We ran r²SCAN on the C–Zn complex (C_i–Zn_Si) in diamond cubic Si (net spin 0 μB at charge 0 and 1 μB at charge -1, in a metastable form at charge 0) (remark: the same atoms are lower as another defect; such values missed their lab check) and found that its Franck–Condon shift dFC in charge state 0, from the geometry of charge state -1 is 0.06 eV, its Huang–Rhys factor for lattice relaxation after the charge-state change -1 → 0, evaluated in charge state 0 is 1.9, its effective vibrational energy ħΩ of the charge 0 state along the 0/-1 configuration coordinate is 29 meV, its Franck–Condon shift dFC in charge state -1, from the geometry of charge state 0 is 0.06 eV, its Huang–Rhys factor for lattice relaxation after the charge-state change 0 → -1, evaluated in charge state -1 is 2.0 and its effective vibrational energy ħΩ of the charge -1 state along the 0/-1 configuration coordinate is 28 meV.

We ran r²SCAN on P on Si's site next to a vacancy of Si in 4H-SiC (P63mc) (on the hexagonal site of Si and the quasi-cubic site of Si, net spin 3 μB at charge 0 and 2 μB at charge -1, in a metastable form at charge 0) (remark: such values missed their lab check) and found that its Franck–Condon shift dFC in charge state 0, from the geometry of charge state -1 is 0.27 eV, its Huang–Rhys factor for lattice relaxation after the charge-state change -1 → 0, evaluated in charge state 0 is 3.7, its effective vibrational energy ħΩ of the charge 0 state along the 0/-1 configuration coordinate is 59 meV, its Franck–Condon shift dFC in charge state -1, from the geometry of charge state 0 is 0.27 eV, its Huang–Rhys factor for lattice relaxation after the charge-state change 0 → -1, evaluated in charge state -1 is 3.6 and its effective vibrational energy ħΩ of the charge -1 state along the 0/-1 configuration coordinate is 62 meV.